* ordered YSc0.5In0.5N2 in I-4m2, #119: PBE directionally averaged hole effective mass (harmonic mean) 0.417 mₑ